Relaxed structures from a DFT study of interstitial F at the Si core of the 90° Shockley partial in SiC (F-43m)

They can include metastable forms and reference structures, such as a clean host or a free molecule. Learned potentials proposed many of the starting structures, and made any amorphous part.

The defect in the dipole's cell (C288FSi288, net moment 1 μB), relaxed in r2SCAN:
577
Lattice="15.0888 -15.1411 0.0158 16.9147 15.1411 -0.0209 0 0 12.3218" pbc="T T T"
Si 17.443 -12.281 0.012
C 12.051 -10.412 0.011
Si 13.832 -9.775 0.01
C 8.443 -7.877 0.017
C 13.821 -7.881 0.007
Si 15.605 -7.251 0.005
C 15.644 -5.361 0.004
C 20.926 -5.383 0.005
Si 22.698 -4.788 0.022
Si 6.588 -4.705 0.012
Si 17.432 -4.73 0.002
C 22.753 -2.903 0.023
C 27.842 -2.921 0.007
C 6.494 -2.819 0.007
Si 2.86 -2.196 0.011
Si 14.053 -2.194 0
C 2.595 -0.306 0.032
C 14.334 -0.309 0.001
Si 0.792 0.323 0.004
Si 5.929 0.363 0.005
Si 11.342 0.529 0.031
C 16.298 2.217 -0.004
C 27.264 2.158 0.006
Si 18.097 2.848 -0.007
Si 29.037 2.832 -0.006
Si 12.866 2.913 -0.004
C 18.162 4.738 0
C 23.552 4.686 0.029
C 12.875 4.766 0.003
Si 25.351 5.334 0.005
Si 14.643 5.381 0.001
Si 19.956 5.356 0.004
C 9.338 7.229 -0.002
C 14.637 7.255 0.005
C 19.967 7.254 0.002
Si 11.102 7.845 0.018
Si 16.402 7.888 -0.001
Si 21.754 7.886 0.007
C 11.079 9.707 0.046
C 16.359 9.774 -0.004
C 21.722 9.786 -0.003
Si 12.824 10.351 0.005
Si 18.122 10.408 -0.007
C 18.02 12.298 -0.015
Si 14.465 12.906 -0.018
Si 23.546 2.758 0.065
Si 24.522 -2.326 0.17
F 9.794 0.03 0.24
C 25.057 -0.502 0.606
C 26.589 -0.496 1.316
Si 8.458 0.483 1.342
C 13.045 -12.934 1.547
C 14.733 -10.404 1.549
C 20.022 -10.363 1.533
Si 16.499 -9.767 1.548
C 11.128 -7.883 1.548
C 16.488 -7.883 1.545
C 21.773 -7.885 1.538
Si 12.928 -7.251 1.547
Si 23.544 -7.298 1.549
Si 18.257 -7.247 1.544
C 18.291 -5.367 1.542
C 7.546 -5.296 1.548
C 12.966 -5.35 1.547
Si 20.065 -4.752 1.544
Si 9.364 -4.661 1.51
Si 14.774 -4.727 1.546
C 20.152 -2.869 1.538
C 14.887 -2.835 1.546
C 9.401 -2.727 1.453
Si 11.351 -2.156 1.523
Si 16.706 -2.201 1.537
C 22.177 -0.382 1.489
C 16.958 -0.315 1.528
Si 18.778 0.314 1.499
Si 30.164 0.312 1.512
C 3.244 2.232 1.537
C 13.672 2.227 1.543
C 18.973 2.203 1.528
C 8.438 2.298 1.473
Si 20.803 2.807 1.533
Si 4.962 2.913 1.52
Si 10.214 2.913 1.532
Si 15.452 2.857 1.542
C 15.505 4.741 1.541
C 20.852 4.713 1.543
C 26.243 4.669 1.539
C 10.216 4.763 1.531
Si 6.689 5.403 1.509
Si 11.991 5.371 1.544
Si 17.285 5.371 1.54
C 17.292 7.261 1.541
C 22.667 7.255 1.55
Si 13.747 7.868 1.546
Si 19.072 7.891 1.54
C 13.71 9.745 1.548
C 19.036 9.788 1.536
Si 15.458 10.393 1.536
Si 20.813 10.428 1.536
C 15.364 12.279 1.524
Si 17.1 12.93 1.525
C 16.876 14.822 1.521
Si 14.805 -12.292 1.551
Si 11.128 -9.8 1.552
Si 7.544 -7.231 1.56
C 23.541 -5.451 1.558
Si 25.29 -4.842 1.624
C 3.809 -2.814 1.558
Si 21.925 -2.272 1.553
Si 26.963 -2.332 1.554
Si 5.587 -2.148 1.57
C 5.28 -0.257 1.623
C 11.814 -0.282 1.591
Si 3.44 0.347 1.574
Si 13.577 0.335 1.58
Si 26.266 2.729 1.552
Si 22.657 5.331 1.568
C 11.985 7.233 1.555
C 25.262 -2.999 1.714
C 24.386 2.109 1.656
Si 23.923 0.233 1.869
C 9.094 -0.279 2.917
Si 8.595 -2.125 3.034
C 29.272 -0.337 3.011
Si 21.348 0.27 3.019
Si 27.396 0.265 2.963
Si 7.566 2.96 3.035
C 7.577 4.802 3.044
C 15.705 -12.925 3.091
Si 17.451 -12.281 3.096
C 12.047 -10.42 3.089
C 17.389 -10.399 3.089
Si 13.829 -9.779 3.088
Si 19.142 -9.755 3.084
C 8.442 -7.881 3.097
C 13.821 -7.885 3.086
C 19.128 -7.886 3.083
Si 15.605 -7.253 3.085
Si 20.892 -7.273 3.081
Si 10.235 -7.229 3.085
C 15.646 -5.365 3.083
C 20.903 -5.417 3.084
C 10.256 -5.298 3.073
Si 22.668 -4.848 3.091
Si 12.083 -4.703 3.085
Si 17.431 -4.732 3.082
Si 6.648 -4.64 3.094
C 22.678 -3.022 3.088
C 27.845 -2.906 3.102
C 12.17 -2.802 3.092
C 17.54 -2.846 3.079
C 6.639 -2.664 3.092
Si 2.855 -2.198 3.092
Si 14.038 -2.195 3.09
Si 19.33 -2.221 3.076
C 2.602 -0.306 3.097
C 14.333 -0.312 3.124
C 19.559 -0.334 3.056
Si 0.805 0.325 3.075
Si 16.136 0.326 3.09
Si 10.886 0.361 3.078
C 11.025 2.238 3.065
C 16.302 2.214 3.079
C 21.665 2.159 3.096
C 27.24 2.164 3.065
C 5.814 2.358 3.071
Si 18.101 2.843 3.073
Si 29.026 2.821 3.061
Si 12.808 2.858 3.078
C 12.851 4.734 3.082
C 18.166 4.738 3.078
C 23.549 4.684 3.129
Si 25.352 5.33 3.087
Si 9.344 5.391 3.072
Si 14.626 5.363 3.081
Si 19.962 5.36 3.082
C 9.339 7.242 3.079
C 14.63 7.243 3.084
C 19.978 7.267 3.08
Si 11.107 7.842 3.101
Si 16.397 7.882 3.08
Si 21.771 7.906 3.085
C 11.089 9.694 3.128
C 16.357 9.77 3.077
C 21.759 9.832 3.076
Si 12.824 10.355 3.094
Si 18.119 10.406 3.074
C 18.017 12.296 3.066
Si 14.459 12.915 3.056
Si 5.987 0.509 3.213
Si 23.535 2.759 3.185
Si 24.357 -2.35 3.266
C 23.85 -0.516 3.73
Si 8.106 0.511 4.282
C 22.313 -0.503 4.404
C 26.732 -0.382 4.548
C 13.031 -12.937 4.623
Si 14.799 -12.298 4.629
C 14.729 -10.408 4.629
C 20.025 -10.361 4.633
Si 11.146 -9.778 4.63
Si 16.497 -9.77 4.629
C 11.138 -7.87 4.624
C 16.485 -7.886 4.626
C 21.776 -7.882 4.622
Si 18.255 -7.252 4.623
Si 23.546 -7.288 4.637
Si 7.543 -7.23 4.638
Si 12.933 -7.246 4.625
C 12.971 -5.35 4.621
C 18.287 -5.375 4.623
C 23.544 -5.434 4.643
C 7.548 -5.297 4.634
Si 20.06 -4.766 4.622
Si 9.364 -4.665 4.627
Si 14.776 -4.729 4.622
C 20.139 -2.893 4.619
C 3.803 -2.828 4.624
C 14.892 -2.843 4.622
C 9.403 -2.734 4.627
Si 21.908 -2.329 4.61
Si 26.957 -2.274 4.632
Si 11.301 -2.155 4.649
Si 16.707 -2.203 4.62
Si 5.571 -2.145 4.631
C 16.959 -0.319 4.622
Si 3.407 0.339 4.648
Si 13.454 0.341 4.646
Si 18.758 0.317 4.603
Si 30.143 0.31 4.572
C 3.247 2.232 4.623
C 13.646 2.221 4.62
C 18.96 2.207 4.617
C 8.436 2.319 4.556
Si 15.436 2.848 4.616
Si 20.783 2.822 4.621
Si 26.336 2.809 4.637
Si 4.969 2.915 4.626
Si 10.199 2.9 4.604
C 15.499 4.736 4.62
C 20.845 4.723 4.627
C 26.278 4.714 4.622
C 10.216 4.762 4.609
Si 22.65 5.343 4.649
Si 6.694 5.403 4.599
Si 11.987 5.368 4.626
Si 17.281 5.366 4.619
C 11.987 7.232 4.638
C 17.291 7.257 4.619
C 22.665 7.263 4.631
Si 13.748 7.865 4.627
Si 19.071 7.887 4.62
C 13.714 9.739 4.627
C 19.035 9.783 4.614
Si 15.459 10.395 4.616
Si 20.812 10.423 4.615
C 15.364 12.285 4.603
Si 17.102 12.932 4.603
C 16.877 14.824 4.587
Si 25.299 -4.83 4.683
C 25.277 -2.978 4.739
C 5.16 -0.278 4.685
C 11.578 -0.269 4.681
C 24.558 2.142 4.741
Si 24.988 0.259 4.953
C 7.819 -0.281 5.98
Si 21.523 0.26 6.047
Si 8.319 -2.139 6.103
C 19.651 -0.338 6.099
C 29.353 -0.34 6.126
Si 16.111 0.324 6.148
Si 27.562 0.264 6.082
C 21.698 2.16 6.137
C 5.87 2.259 6.149
Si 7.585 2.935 6.113
C 7.578 4.788 6.131
Si 9.345 5.385 6.149
C 18.025 12.3 6.146
Si 14.465 12.907 6.143
C 15.702 -12.925 6.171
Si 17.449 -12.281 6.174
C 12.05 -10.412 6.172
C 17.39 -10.395 6.169
Si 13.831 -9.775 6.17
Si 19.142 -9.739 6.165
C 8.442 -7.877 6.179
C 13.821 -7.881 6.167
C 19.134 -7.868 6.164
Si 15.605 -7.252 6.166
Si 20.904 -7.254 6.163
Si 10.24 -7.237 6.166
C 15.645 -5.364 6.164
C 20.927 -5.383 6.167
C 10.271 -5.324 6.154
Si 22.699 -4.789 6.183
Si 6.599 -4.693 6.174
Si 12.091 -4.715 6.161
Si 17.433 -4.732 6.162
C 22.754 -2.904 6.184
C 27.842 -2.92 6.168
C 6.522 -2.8 6.17
C 12.199 -2.822 6.157
C 17.545 -2.846 6.158
Si 2.868 -2.195 6.173
Si 14.042 -2.198 6.159
Si 19.342 -2.22 6.151
C 2.607 -0.307 6.192
C 14.308 -0.315 6.157
Si 0.799 0.323 6.164
Si 6.041 0.366 6.186
C 16.289 2.213 6.156
C 27.264 2.159 6.166
C 11.074 2.34 6.154
Si 18.092 2.845 6.154
Si 23.546 2.758 6.226
Si 29.037 2.832 6.155
Si 12.832 2.896 6.16
C 18.16 4.736 6.16
C 23.552 4.686 6.189
C 12.87 4.761 6.165
Si 25.351 5.335 6.166
Si 14.635 5.377 6.162
Si 19.955 5.357 6.165
C 9.34 7.237 6.158
C 14.637 7.254 6.166
C 19.968 7.257 6.163
Si 11.105 7.849 6.18
Si 16.402 7.887 6.16
Si 21.757 7.89 6.168
C 11.08 9.711 6.207
C 16.361 9.775 6.157
C 21.73 9.794 6.158
Si 12.825 10.353 6.166
Si 18.125 10.41 6.154
Si 24.522 -2.326 6.331
Si 10.921 0.495 6.297
C 25.057 -0.502 6.766
Si 8.82 0.503 7.35
C 26.588 -0.495 7.477
C 9.411 -2.724 7.617
C 22.178 -0.382 7.65
C 8.451 2.316 7.636
C 13.045 -12.934 7.707
Si 14.805 -12.292 7.71
C 14.733 -10.404 7.709
C 20.027 -10.366 7.693
Si 11.128 -9.8 7.714
Si 16.499 -9.767 7.708
C 11.128 -7.882 7.71
C 16.488 -7.883 7.706
C 21.775 -7.885 7.7
Si 12.928 -7.252 7.708
Si 23.545 -7.297 7.712
Si 7.545 -7.227 7.721
Si 18.258 -7.247 7.705
C 12.967 -5.352 7.706
C 18.291 -5.368 7.704
C 23.541 -5.45 7.72
C 7.549 -5.291 7.711
Si 20.066 -4.752 7.706
Si 9.367 -4.657 7.674
Si 14.774 -4.73 7.704
C 20.152 -2.869 7.699
C 3.819 -2.811 7.718
C 14.888 -2.84 7.701
Si 21.926 -2.272 7.714
Si 26.963 -2.331 7.715
Si 11.346 -2.152 7.683
Si 16.707 -2.203 7.694
Si 5.603 -2.143 7.732
C 11.773 -0.298 7.74
C 16.964 -0.318 7.674
Si 3.464 0.346 7.724
Si 13.525 0.329 7.708
Si 18.781 0.313 7.653
Si 30.163 0.313 7.67
C 3.253 2.231 7.695
C 13.659 2.22 7.698
C 18.974 2.202 7.686
Si 26.266 2.73 7.713
Si 20.804 2.807 7.692
Si 4.974 2.907 7.681
Si 10.205 2.945 7.686
Si 15.44 2.851 7.699
C 15.502 4.738 7.702
C 20.852 4.713 7.703
C 26.243 4.67 7.7
C 10.222 4.791 7.7
Si 22.657 5.332 7.728
Si 6.694 5.401 7.672
Si 11.993 5.379 7.705
Si 17.282 5.37 7.7
C 11.989 7.24 7.717
C 17.292 7.261 7.701
C 22.668 7.257 7.71
Si 13.749 7.871 7.707
Si 19.073 7.892 7.701
C 13.712 9.747 7.709
C 19.039 9.789 7.697
Si 15.459 10.394 7.697
Si 20.818 10.432 7.697
C 15.365 12.28 7.684
Si 17.101 12.93 7.684
C 16.875 14.822 7.676
Si 25.29 -4.841 7.785
C 5.322 -0.256 7.774
C 24.386 2.109 7.817
C 25.262 -2.998 7.875
Si 23.923 0.233 8.03
C 9.106 -0.268 9.102
Si 27.396 0.265 9.124
C 15.704 -12.925 9.249
C 17.388 -10.399 9.247
Si 13.829 -9.779 9.248
Si 19.142 -9.756 9.242
C 13.821 -7.885 9.247
C 19.128 -7.886 9.244
Si 15.605 -7.253 9.246
Si 20.892 -7.274 9.242
Si 10.235 -7.226 9.247
C 15.645 -5.364 9.244
C 20.903 -5.418 9.246
C 10.256 -5.293 9.237
Si 12.085 -4.706 9.244
Si 17.431 -4.731 9.243
C 12.176 -2.81 9.247
C 17.539 -2.845 9.238
Si 2.853 -2.198 9.248
Si 14.043 -2.195 9.242
Si 19.33 -2.22 9.236
Si 8.604 -2.098 9.193
C 2.597 -0.307 9.239
C 14.359 -0.313 9.236
C 19.559 -0.333 9.214
C 29.272 -0.337 9.171
Si 0.803 0.324 9.227
Si 16.149 0.326 9.229
Si 21.348 0.27 9.179
Si 10.901 0.351 9.243
C 11.028 2.236 9.221
C 16.306 2.215 9.232
C 27.24 2.164 9.226
C 5.816 2.352 9.233
Si 18.103 2.844 9.231
Si 29.026 2.821 9.221
Si 7.575 2.942 9.182
Si 12.808 2.857 9.232
C 12.853 4.734 9.243
C 18.168 4.739 9.238
C 7.579 4.795 9.208
Si 25.352 5.331 9.248
Si 9.343 5.393 9.236
Si 14.627 5.363 9.241
Si 19.963 5.361 9.242
C 9.338 7.245 9.245
C 14.63 7.244 9.245
C 19.979 7.268 9.241
Si 16.398 7.882 9.241
Si 21.772 7.907 9.246
C 16.357 9.77 9.237
C 21.76 9.833 9.238
Si 18.119 10.405 9.234
C 18.016 12.295 9.225
Si 14.46 12.916 9.216
Si 17.451 -12.281 9.251
C 12.047 -10.42 9.25
C 8.442 -7.879 9.258
Si 22.668 -4.848 9.253
Si 6.65 -4.635 9.257
C 22.677 -3.022 9.25
C 27.845 -2.906 9.263
C 6.641 -2.662 9.257
C 21.666 2.159 9.256
Si 23.535 2.76 9.346
C 23.549 4.685 9.289
Si 11.107 7.843 9.262
C 11.089 9.695 9.29
Si 12.824 10.355 9.255
Si 24.357 -2.35 9.428
Si 5.987 0.5 9.376
C 23.849 -0.516 9.891
Si 8.061 0.506 10.441
C 22.311 -0.502 10.565
C 26.733 -0.382 10.709
Si 30.143 0.31 10.731
C 8.435 2.308 10.725
C 16.877 14.824 10.744
C 13.031 -12.938 10.783
Si 14.798 -12.298 10.788
C 14.729 -10.408 10.79
C 20.021 -10.361 10.791
Si 11.146 -9.778 10.791
Si 16.497 -9.77 10.788
C 11.138 -7.869 10.785
C 16.485 -7.885 10.787
C 21.775 -7.885 10.784
Si 18.254 -7.251 10.783
Si 23.545 -7.289 10.799
Si 7.544 -7.229 10.799
Si 12.934 -7.246 10.786
C 18.286 -5.374 10.784
C 23.543 -5.435 10.806
C 7.548 -5.295 10.796
C 12.972 -5.35 10.782
Si 20.059 -4.765 10.783
Si 25.299 -4.83 10.844
Si 9.364 -4.655 10.791
Si 14.777 -4.727 10.783
C 20.137 -2.892 10.78
C 3.791 -2.834 10.784
C 14.893 -2.838 10.781
C 9.4 -2.711 10.797
Si 21.907 -2.328 10.772
Si 26.957 -2.274 10.793
Si 11.33 -2.159 10.802
Si 16.708 -2.2 10.78
Si 5.553 -2.149 10.787
C 5.108 -0.286 10.819
C 11.729 -0.28 10.785
C 16.961 -0.314 10.777
Si 3.377 0.338 10.796
Si 13.552 0.338 10.76
Si 18.759 0.319 10.761
C 3.237 2.232 10.781
C 13.668 2.226 10.773
C 18.962 2.209 10.776
Si 20.784 2.822 10.781
Si 26.336 2.809 10.798
Si 4.959 2.916 10.778
Si 10.197 2.887 10.752
Si 15.453 2.854 10.772
C 15.505 4.739 10.78
C 20.846 4.724 10.787
C 26.278 4.714 10.783
C 10.218 4.751 10.773
Si 22.651 5.343 10.809
Si 6.692 5.398 10.756
Si 11.987 5.366 10.783
Si 17.285 5.368 10.779
C 11.986 7.23 10.798
C 17.292 7.258 10.78
C 22.666 7.263 10.792
Si 13.748 7.864 10.787
Si 19.071 7.887 10.781
C 13.713 9.738 10.788
C 19.032 9.78 10.774
Si 15.458 10.394 10.776
Si 20.808 10.419 10.775
C 15.363 12.285 10.763
Si 17.101 12.931 10.762
C 25.277 -2.979 10.901
C 24.558 2.142 10.902
Si 24.988 0.259 11.115
C 7.645 -0.288 12.18
Si 21.521 0.261 12.209
Si 27.563 0.263 12.243
C 15.697 -12.925 12.332
C 17.388 -10.395 12.33
Si 19.139 -9.738 12.324
C 19.133 -7.868 12.325
Si 20.902 -7.254 12.323
Si 10.24 -7.237 12.327
C 10.271 -5.322 12.315
Si 12.092 -4.716 12.323
C 12.206 -2.82 12.321
C 17.543 -2.843 12.321
Si 19.341 -2.218 12.313
Si 8.272 -2.149 12.268
C 19.646 -0.336 12.262
C 29.355 -0.34 12.287
Si 16.129 0.328 12.313
C 21.697 2.16 12.298
C 5.844 2.26 12.308
C 11.099 2.322 12.311
Si 7.566 2.928 12.259
C 7.572 4.779 12.294
Si 9.341 5.374 12.307
